DFT results

* cubic Ga4SbAs3 (space group P-43m): r²SCAN+rVV10 shifted to the HSE06 gap n(0) 3.45, electronic contribution to the dielectric constant 11.9, refractive index at a wavelength of 589 nm 4.03, direct absorption onset at α = 1 μm⁻¹ 0.89 eV, theoretical optical absorption onset relative to E_g 0.06 eV, direct absorption onset at α = 10 μm⁻¹ 2.28 eV
* monoclinic Cu2In2O5 (space group P2/c): r²SCAN shifted to the HSE06 gap n(0) 2.13, electronic contribution to the dielectric constant 4.53, refractive index at a wavelength of 589 nm 2.24, optical anisotropy Δn in the long-wavelength limit 0.129, birefringence value (Δn) at λ = 589 nm 0.166, direct absorption onset at α = 1 μm⁻¹ 2.88 eV
* rhombohedral Co3O3(PO4) (space group R3m): r²SCAN+U shifted to the HSE06 gap n(0) 2.14, electronic contribution to the dielectric constant 4.59, refractive index at a wavelength of 589 nm 2.28, optical anisotropy Δn in the long-wavelength limit 0.152, birefringence value (Δn) at λ = 589 nm 0.196, Abbe's number 9.2
* monoclinic Tl3TiCl7 (space group Cm): r²SCAN+rVV10 shifted to the HSE06 gap n(0) 2.15, electronic contribution to the dielectric constant 4.62, refractive index at a wavelength of 589 nm 2.38, optical anisotropy Δn in the long-wavelength limit 0.153, birefringence value (Δn) at λ = 589 nm 0.351, direct absorption onset at α = 1 μm⁻¹ 2.53 eV